{"compound": "aluminium sulfide (Al2S3)", "space_group": "Cc", "system": "non-spin-polarized", "method": "r²SCAN+rVV10", "calculated least direct gap [eV]": 3.46, "measured": "Al2S3 (α, P61): band gap 4.1 eV (300 K)"}
{"compound": "diindium pentatelluride(I)", "method": "HSE06 hybrid DFT", "calculated least direct gap [eV]": 1.60, "calculated band gap with spin-orbit coupling [eV]": 1.21}